Simulation summary

| formula | case | method | remark | ground-state intrinsic atomic orbital (IAO) charge on the silicon atom [e] |
|---|---|---|---|---|
| SiO₂ film on the Si(110) substrate | Si atom (bonded to 4 O at 1.60 to 1.63 Å; 5.1 Å into the amorphous SiO2 from the interface) in a stack | HSE06 hybrid DFT | one small model of the interface | 1.86 |